Simulation summary

[r2SCAN] wurtzite Al0.75Sc0.25N with Ga on 8.33% of the cation sites, (0001) film at +2% biaxial strain, one quasi-random Al32Sc12Ga4N48 cell (remark: not checked against measurements): a lattice parameter = 3.292 angstrom, c-axis lattice constant = 4.934 angstrom
[HSE06-D3(BJ)//r2SCAN+rVV10] CuCl2 bulk phase [C2/m], etch reaction CuCl2(s) + THF(g) → CuCl2(THF)(g) (remark: only r2SCAN+rVV10 has a lab check's verdict): ΔE_rxn per atom removed (overall reaction) = 1.07 eV
[r2SCAN+rVV10] Nb_3/ML-MoS2 (ML = monolayer), lowest flat-lying form: minimum Nb–Nb distance within the cluster = 2.70 angstrom, nearest-neighbor distance to a surface S atom = 2.32 angstrom, sum of the Bader charges of the cluster atoms = 2.41 e, net spin magnetization of the cluster by Hirshfeld partitioning = 0.5 μB, E_adh, frozen free-cluster reference (positive = bound) = 6.72 eV
[r2SCAN+rVV10] AlN(10-10), with one NH2 on each top Al and one H on each top N, band of the rock of CH3 bonded to C (mixed with the rock of CH3 bonded to N; the highest in wavenumber of 3 such; 3 modes per cell) at the reacting site after the step N-H* + Hf(NEtMe)4 → N-Hf(NEtMe)3* + HNEtMe, 0.9 nm² cell (remark: noisy force constants; the product may have lower forms): contribution of the assigned motion to the band = 42 %
[r2SCAN+rVV10] hydrogen-passivated silicon (110) surface outside the reaction site, reaction Cl* + H* → HCl(g) (recombinative desorption) at two top atoms that surface each other across a trough (Ge-Cl and Ge-H), 1.25 nm² cell (remark: not checked against measurements): reaction energy to the separated products = 2.40 eV
[r2SCAN+rVV10//rev-vdW-DF2] elementary step Ta(HF)(NH)F(ad) → Ta(NH)F(ad) + HF(ad) on ε-TaN(10-11) terminated by N atoms (remark: the same calculation in rev-vdW-DF2 missed its lab check; freeing the products takes more than this barrier; a reactant or product has no intact minimum): activation energy (Ea) relative to the adsorbed reactant state = 0.47 eV
[ωB97M-V//ωB97X-D3(BJ)] the gas-phase dissociation W(NtBu)2 → W(NtBu) + NtBu (remark: not checked against measurements; spin-contaminated): bond dissociation energy at 0 K = 5.20 eV
[optB88-vdW//rev-vdW-DF2] reaction Rh(hfac)(CO)2* + O* → Rh(hfac)(CO)* + CO2* on Rh(211), hfac: hexafluoroacetylacetonate (remark: the same calculation in rev-vdW-DF2 missed its lab check; the saddle is only one stage's, and another may be higher; DFT didn't follow the whole path): activation energy relative to the separately adsorbed reactants = 1.48 eV
[HSE06 on r2SCAN geometries] amorphous InGaZnO4 of low density (4.75 g/cm³), Ga atom (bonded to 4 O; 3.60 Å from the defect) at an O vacancy holding one H (charge -1; as H on metal; the missing O was bonded to 2 In and 1 Zn; nearest metals In at 2.1 Å, In at 2.1 Å, Zn at 2.2 Å, Zn at 2.7 Å and Zn at 3.6 Å) (remark: such values missed their lab check; a learned potential made the glass; metals trap two of the electrons, and in HSE06 such forms are almost never as stable as charge +1): C_Q(⁷¹Ga) = 22.4 MHz
[r2SCAN] Ga2O3 in the amorphous state, Ga atom (bonded to 5 O; 3.81 Å from the defect) at interstitial H (charge +1; as a hydroxyl; nearest metals Ga at 2.5 Å, Ga at 2.6 Å, Ga at 2.9 Å, Ga at 3.0 Å and Ga at 3.3 Å) (remark: not checked against measurements; a learned potential made the glass; without the cell's charged background, about 0.2 eV higher per unit of positive charge; with the core hole its sign may differ): initial-state Ga 1s core-level shift (CLS) from the mean Ga binding energy in the defect-free film = 0.23 eV, defect-induced initial-state shift in the Ga 1s binding energy of the same atom = 0.11 eV
[RPBE on rescaled r2SCAN geometries] iridium [Fm-3m], self-supporting film (orientation (111), thickness 0.67 nm), 3 atomic layers, with 7.8 H atoms/nm² adsorbed in an ordered layer on the top face, 300 K, current along [1-21] (remark: not checked against measurements): Sharvin conductance per unit width with EF shifted by -0.2 eV = 14.4 G₀/nm, Sharvin conductance per unit width with EF shifted by -0.1 eV = 14.2 G₀/nm, Sharvin conductance per unit width with EF shifted by +0.1 eV = 13.5 G₀/nm, Sharvin conductance per unit width with EF shifted by +0.2 eV = 14.3 G₀/nm
[TASK on r2SCAN geometries] InGaZnO4 (R3m) with Al on 6.25% of the Ga sites (7.7×10²⁰ cm⁻³), crystal with Ga and Zn in separate layers, periodic array of neutral dopants, at the undoped r2SCAN lattice, no spin-orbit coupling (remark: not checked against measurements): M_rms·V_cell for dopant scattering of electrons (q = 0.60 Å⁻¹, states 1.09 eV from Ec) = 41 eV Å³
[HSE06 (relaxed in HSE06)] nitrogen incorporated in place of oxygen in an amorphous In-Ga-O network (In-to-Ga ratio of 2 to 1), at an O site originally bonded to Ga at 1.85 Å, In at 2.07 Å, In at 2.11 Å (remark: a learned potential made the glass; not checked against measurements, and a related check on crystals missed; the RPA puts such levels lower in energy; one site in one model; may include the glass's own relaxation): Ec − ε(+/-) = 0.91 eV
[PBEsol + Landauer transport] interstitial oxygen at an asymmetric 70° grain boundary in hexagonal close-packed ruthenium, boundary planes (10 -6 -4 1)/(8 -6 -2 -9), site ranked 130 of 137 from the most stable by a learned potential, 0.99 solute atoms per nm² (remark: the same calculation in r2SCAN missed its lab check on pure metals' clean boundaries): ΔRA relative to the clean boundary = 0.018 fΩ m², Sharvin-corrected specific resistance = 0.780 fΩ m², average electron reflection coefficient, incident from the (10 -6 -4 1) grain = 52.2 %, average electron reflection coefficient, incident from the (8 -6 -2 -9) grain = 58.0 %, area-normalised Landauer conductance, G/A = 0.7056 ×10¹⁵ S/m²
[r2SCAN] B1-phase Al0.67Sc0.33N with Lu occupying 8.33% of cation sites, stress-free, one quasi-random Al28Sc16Lu4N48 cell (remark: the same calculation in r2SCAN+rVV10 missed its lab check): energy referenced to the wurtzite polymorph = 143.6 meV per formula unit
[RPBE on rescaled r2SCAN geometries] metallic silver [Fm-3m], In_Ag–Zn_Ag defect pair, 108-site supercell (remark: the same calculation in r2SCAN missed its lab check on indium's pairs in Cu and Ag): E_bind for the most energetically favourable geometry found (positive if bound) = 0.015 eV
[PBEsol + non-self-consistent spin-orbit coupling on rescaled r2SCAN geometries] molybdenum monophosphide [P-6m2], self-supporting film (orientation (0001), thickness 1.11 nm), 7 atomic layers, both faces P-terminated: electronic density of states at the Fermi energy, N(EF) = 0.347 states/(eV atom)
[rev-vdW-DF2] reaction Co(CH3N(CH3)CH2CHN(CH3)CH3)Cl* → Co(CH3N(CH3)CH2CHN(CH3)CH3)* + Cl* on Co(0001) (remark: this method puts whole depositions too far uphill): reaction energy for separately adsorbed reactants and products = -0.21 eV
[r2SCAN] amorphous In-Ga-Zn oxide (In:Ga:Zn = 5:1:6), Zn atom (bonded to 4 O at 1.95 to 2.04 Å) (the higher in coupling of 2 such), defect-free, quenched sample 4 (remark: such values missed their lab check; a learned potential made the glass): C_Q(⁶⁷Zn) = 18.4 MHz, η (EFG) = 0.42
[ωB97M-V//ωB97X-D3(BJ)] gaseous RuCl4 (remark: a ground state's spin is unsure): multiplicity of the electronic ground state = 1
[r2SCAN molecular dynamics] graphite(0001), one impact of a neutral 42 eV Ar atom, incident along the normal, on a line that passes 0.70 Å from C at the top and 0.72 Å from C at the top, slab at 0 K, depths below the host's highest atom, negative above it (remark: one trajectory, not a mean): depth coordinate of the projectile at time 0.9 fs = -3.32 angstrom, depth coordinate of the projectile at time 5.5 fs = -2.67 angstrom, depth coordinate of the projectile at time 10.1 fs = -2.02 angstrom, depth coordinate of the projectile at time 15.1 fs = -1.38 angstrom, depth coordinate of the projectile at time 18.7 fs = -1.01 angstrom, depth coordinate of the projectile at time 23.3 fs = -0.69 angstrom
[optB88-vdW//r2SCAN+rVV10] clean Mo(110) surface, reaction [C2H5O]* + MoO2Cl2 → Cl* + [C2H5O]MoO2Cl* at a full inhibitor layer of ethanol (bound by EtOH → C2H5O* + ½ H2; 5.9 per nm²), 1.54 nm² cell (remark: not checked against measurements; from a constrained structure, not a true saddle; the top may be a constrained point on the way into the layer): ETS − E(separated reactants) = -0.67 eV
[PBEsol on r2SCAN geometries] titanium disilicide [Fddd], Si substituting for Ti at the (001) stacking fault, with a shift of 1/4[110], axes b < a < c (remark: not checked against measurements; a lower structure may be missing): segregation energy at the site closest to the fault plane (negative = bound) = -0.282 eV
[B3LYP-D4/C-PCM] second transition state (TS2) in the mechanism by which HCl cleaves the Ge–O bond of GeCl(OH)2-OGeH3 (a cluster representing GeO2) in water, 3 further explicit waters, etchant at 1 mol/L, its parts already together, associative path; at this point: H transfer: germanium–oxygen separation along the bond to the leaving group = 1.889 angstrom, imag. freq. (abs. value) = 605 cm^-1
[rev-vdW-DF2] TiSi(210) surface reaction SiBrI3* → SiI3* + Br* (Si-terminated slab, cell edges b < c < a) (remark: this method missed its lab check; it probably has a faster way to split; no saddle was found on the path): apparent activation energy along the proposed path, relative to the reactant in the gas phase = -2.21 eV
[PBEsol] hafnium(IV) oxide [P2_1/c], baddeleyite structure, axes a < b < c, β = 100°, in shear on (011) along [-100], other stresses relaxed (remark: not checked against measurements; the functionals may not fail in the same way): engineering shear strain γm corresponding to the stress maximum = 16.9 %
[ωB97M-V/SMD//B3LYP-D4 with 12 explicit outer waters] the aqueous equilibrium [Co(H2O)6]²⁺ + C3H2O4²⁻ ⇌ [Co(C3H2O4)(H2O)4] + 2 H2O, ligand, in any protonation state: malonate (remark: this method missed its lab check; the method's mean absolute error on like measurements is 1.8 log units): log10 of the stability constant at 25 °C = 5.0, standard Gibbs free energy of reaction at 25 °C = -28.5 kJ/mol
[B2GP-PLYP-D3(BJ)//ωB97X-D3(BJ)] gas-phase ion-pair formation e⁻ + AsCl2(NEtMe) → AsCl2⁻ + NEtMe⁺ (rearranged) + e⁻ (remark: not checked against measurements; a ground state's spin is unsure): Eth (thermochemical, 0 K) = 6.06 eV
[one-shot HSE06 on r2SCAN+rVV10 orbitals and geometries] a free-standing (001) film of 6 cation layers cut from anatase (I41/amd) TiO2, 2×2 cell, with 1 × (O replaced by 2 F) on each face per 57 Å² cell (remark: not checked against measurements; one-shot gaps come out too wide in this compound; the k-mesh can miss a band edge): average electron affinity (EA) of the top and bottom surfaces = 4.56 eV, calculated Eg (counting any surface states) = 3.84 eV
[PBEsol ΔSCF on r2SCAN+rVV10 geometries] (2×1)-reconstructed Si(100) surface with each dimer atom capped by one H, Ru atom (in C5H5Ru; bonded to 5 C, and to 3 Si of the surface) of the adsorbed product of the step Si-H* + RuCp2 → Si-Ru(C5H5)* + CpH, coverage 0.85 per nm² (remark: its lab check passed, but had no case like this; its calibration, in a metal, may not carry over; the product may have lower forms; less sure, as electrons probably drifted into a level that the hole pulls down; less sure for a transition metal in a compound): Ru 3d5/2 core ionization energy (relative to the vacuum level of the surface with no adsorbate, calibrated using one experimental peak) = 284.64 eV
[LAK + Boltzmann transport with a constant relaxation time] barium monogermanide [Cmcm], r2SCAN structure, axes c < a < b (remark: the same calculation in r2SCAN missed its lab check on Hall coefficients for a constant mean free path; the mean Hall coefficient's sign depends on the scattering that is assumed; so anisotropic that a polycrystal's value can lie far from the mean): low-field ordinary Hall constant at 295 K for a field applied along the a direction (positive if hole-like) = -2.58 ×10⁻¹⁰ m³/C, ordinary low-field Hall coefficient RH for B ∥ b at 295 K (negative for electrons) = 86.9 ×10⁻¹⁰ m³/C, ordinary weak-field Hall coefficient at 295 K with the field along the c axis (negative for electron-like carriers) = -19.6 ×10⁻¹⁰ m³/C, ordinary Hall coefficient R0 in the weak-field limit at 295 K, averaged over directions (negative for electron-like carriers) = 21.6 ×10⁻¹⁰ m³/C
[rev-vdW-DF2] CH3C adsorbed on Al-terminated γ-TiAl(110): closest C(ads)–Ti(surf) contact = 2.08 angstrom, closest C(ads)–Al(surf) contact = 2.11 angstrom, d(C–C) in the adsorbate = 1.54 angstrom, max. C-H bond length (adsorbate) = 1.11 angstrom